DFT results

Within r2SCAN, Ba2CrH6 (space group Fm-3m) is found to have an ε1 at 633 nm of 1.7 and an ε″(633 nm) of 0.76.